formula, system, functional, remark, result
Si(100)-(2×1) surface with all dimers doubly occupied by Br (one per dimer atom), "one impact of a neutral 25 eV Cl atom, impinging normally, impact parameters 0.93 Å (Br, 2.1 Å above the top) and 0.70 Å (Si, at the top), slab 0 K, depth below the host's uppermost atom, negative if above", r2SCAN molecular dynamics, "one trajectory, not a mean", kinetic energy of the slab (at 0.8 fs) 0.00 eV; kinetic energy of the slab (at 6.1 fs) 0.00 eV; kinetic energy of the slab (at 11.5 fs) 0.00 eV; kinetic energy of the slab (at 16.9 fs) 0.01 eV; kinetic energy of the slab (at 22.7 fs) 0.63 eV; kinetic energy of the slab (at 25.8 fs) 3.33 eV
reconstructed F-terminated a-Al2O3 surface, "one impact of a neutral 15 eV Ar atom, normal incidence, aimed 0.1 Å from the highest atom (F), path passing 0.07 Å from F 1.3 Å above the top and 0.98 Å from Al at the top, slab at 0 K, depth below the host's highest atom (negative above)", r2SCAN molecular dynamics, "the total energy wasn't well conserved; one trajectory, not a mean; a learned potential made the glass", kinetic energy of the slab (at 1.3 fs) 0.00 eV; kinetic energy of the slab (at 8.9 fs) 0.00 eV; kinetic energy of the slab (at 16.7 fs) 0.11 eV; kinetic energy of the slab (at 24 fs) 2.72 eV; kinetic energy of the slab (at 28 fs) 6.25 eV; kinetic energy of the slab (at 63.1 fs) 8.99 eV
"α-cristobalite SiO2(101) with 4.9 single silanols per nm², after adding 2.5 HCl per nm²", "one impact of a neutral 25 eV Ar atom, incident along the normal, on a line that passes 1.64 Å from O 0.3 Å below the top and 1.97 Å from H at the top, slab at 0 K, depths below the host's highest atom, negative above it", r2SCAN molecular dynamics, "the total energy wasn't well conserved; one trajectory, not a mean", kinetic energy of the slab (at 427.7 fs) 4.73 eV; kinetic energy of the slab (at 468.2 fs) 4.19 eV; kinetic energy of the slab (at 549.2 fs) 3.28 eV